HSE06 run on In3P2As (space group C2), neutral missing P atom (V_P) (site 2 of 3), calculated in a cell of 36 atoms (remark: doubtful: a missing or small moment may come from starting with too little spin, or none) finished: calculated electronic gap between occupied and empty levels = 0.000 eV
TPSS run on InAg2AsTe4 (space group I-4), As-site Pb (Pb_As), site fraction 1/4 finished: calculated electronic gap between occupied and empty levels = 0.000 eV
optB88-vdW run on SiGe (space group C2), neutral missing Ge atom (V_Ge) (site 3 of 3), calculated in a cell of 30 atoms finished: calculated electronic gap between occupied and empty levels = 0.000 eV
r²SCAN0 run on VSrP2O8 (space group C2/m) finished: calculated electronic gap between occupied and empty levels = 4.023 eV, maximum local spin moment = 0.868 Bohr magnetons
LDA run on ZrSe3 (zirconium triselenide) (space group P21/m), Se-site Zn (Zn_Se) (site 2 of 3), site fraction 1/24 finished: calculated electronic gap between occupied and empty levels = 0.000 eV
r²SCAN0 run on PBr5 (phosphorus pentabromide) (space group Pbcm), neutral missing Br atom (V_Br) (site 1 of 4), calculated in a cell of 48 atoms finished: calculated electronic gap between occupied and empty levels = 1.956 eV, total magnetic moment per cell = 1 Bohr magnetons, maximum local spin moment = 0.199 Bohr magnetons
DSH run on AgNCO (space group P21/m), O-site P (P_O), site fraction 1/8 finished: calculated electronic gap between occupied and empty levels = 1.535 eV, total magnetic moment per cell = 1 Bohr magnetons, maximum local spin moment = 0.137 Bohr magnetons
GGA-PBEsol run on VMgO3 (space group Cmcm), vanadium-site Cd (Cd_V), site fraction 1/8 finished: calculated electronic gap between occupied and empty levels = 0.000 eV